Calculated properties

Y on Al's site next to a vacancy of O in alpha-Al2O3 in R-3c (charge -1, spin 1/2, about C1 symmetry) was studied in r2SCAN on HSE06 geometries, where its integrated spin density summed over all Al sites equals 0.38 electrons, its integrated spin density summed over all O sites equals 0.25 electrons and its integrated spin density summed over all Y sites equals 0.36 electrons.